{"formula": "Sc5TiNi6", "sg": "Immm", "xc": "r2SCAN meta-GGA", "volume per atom [Å³/atom]": 15.2}
{"formula": "Sr₂YBiO₆", "sg": "Pn3̄, No. 201", "xc": "r2SCAN meta-GGA", "volume per atom [Å³/atom]": 15.0}
{"formula": "YSc₂PtGa₃Ge₂", "sg": "Amm2, No. 38", "xc": "r2SCAN meta-GGA", "volume per atom [Å³/atom]": 18.3}
{"formula": "Sr₂LaBiO₆", "sg": "R3̄, No. 148", "xc": "r2SCAN meta-GGA", "volume per atom [Å³/atom]": 16.2}